{"formula": "ThCe8C9", "sg": "#139", "xc": "DFT-r2SCAN", "rigidity modulus [GPa]": 46, "Young's modulus [GPa]": 123}
{"formula": "V2GaO4", "sg": "#141", "xc": "DFT-r2SCAN", "rigidity modulus [GPa]": 76, "Young's modulus [GPa]": 203}
{"formula": "TiFe2Ba3O8", "sg": "#123", "xc": "r²SCAN+U", "rigidity modulus [GPa]": 79, "Young's modulus [GPa]": 199}
{"formula": "BiKTe2", "sg": "#166", "xc": "r²SCAN+rVV10", "rigidity modulus [GPa]": 18, "Young's modulus [GPa]": 44}
{"formula": "Mo4Ti3", "sg": "#166", "xc": "DFT-r2SCAN", "rigidity modulus [GPa]": 40, "Young's modulus [GPa]": 113}
{"formula": "Ni5Mg3Bi14As2O48", "sg": "#65", "xc": "r²SCAN+U", "rigidity modulus [GPa]": 71, "Young's modulus [GPa]": 185}
{"formula": "Ru3Th2La", "sg": "#13", "xc": "DFT-r2SCAN", "rigidity modulus [GPa]": 27, "Young's modulus [GPa]": 75}
{"formula": "Ni3Sb", "sg": "#139", "xc": "DFT-r2SCAN", "rigidity modulus [GPa]": 80, "Young's modulus [GPa]": 209}
{"formula": "Hf12CsB16Sb8", "sg": "#164", "xc": "r²SCAN+rVV10", "rigidity modulus [GPa]": 35, "Young's modulus [GPa]": 89}
{"formula": "WIr", "sg": "Pmma", "xc": "DFT-r2SCAN", "rigidity modulus [GPa]": 177, "Young's modulus [GPa]": 454}
{"formula": "IrSn2Si", "sg": "P21/c", "xc": "DFT-r2SCAN", "rigidity modulus [GPa]": 50, "Young's modulus [GPa]": 127}
{"formula": "CrTi2N3", "sg": "I4/mmm", "xc": "DFT-r2SCAN", "rigidity modulus [GPa]": 191, "Young's modulus [GPa]": 467}
{"formula": "Zn4Ca3", "sg": "#71", "xc": "DFT-r2SCAN", "rigidity modulus [GPa]": 13, "Young's modulus [GPa]": 36}
{"formula": "(SF6)(F2)", "sg": "R-3", "xc": "r²SCAN+rVV10", "rigidity modulus [GPa]": 3, "Young's modulus [GPa]": 9}
{"formula": "SnHgCu2Te3S", "sg": "#8", "xc": "r²SCAN+rVV10", "rigidity modulus [GPa]": 21, "Young's modulus [GPa]": 55}
{"formula": "TaBa2K3O6", "sg": "#12", "xc": "r²SCAN+rVV10", "rigidity modulus [GPa]": 32, "Young's modulus [GPa]": 83}
{"formula": "Au2Zr3LiN", "sg": "#227", "xc": "DFT-r2SCAN", "rigidity modulus [GPa]": 59, "Young's modulus [GPa]": 155}
{"formula": "monoclinic strontium metaniobate", "xc": "DFT-r2SCAN", "rigidity modulus [GPa]": 62, "Young's modulus [GPa]": 159}
{"formula": "Li3ThSnAs3", "sg": "R-3m", "xc": "r²SCAN+rVV10", "rigidity modulus [GPa]": 37, "Young's modulus [GPa]": 88}
{"formula": "As3S4Cl", "sg": "#31", "xc": "DFT-r2SCAN", "rigidity modulus [GPa]": 6, "Young's modulus [GPa]": 15}
{"formula": "Cs10P2Te3", "sg": "Cmmm", "xc": "DFT-r2SCAN", "rigidity modulus [GPa]": 5, "Young's modulus [GPa]": 14}
{"formula": "W7Ti2N10", "sg": "#6", "xc": "DFT-r2SCAN", "rigidity modulus [GPa]": 216, "Young's modulus [GPa]": 535}
{"formula": "CrMn2SbO6", "sg": "#4", "xc": "r²SCAN+U", "rigidity modulus [GPa]": 62, "Young's modulus [GPa]": 164}
{"formula": "SnCd2GeP4", "sg": "#82", "xc": "DFT-r2SCAN", "rigidity modulus [GPa]": 35, "Young's modulus [GPa]": 89}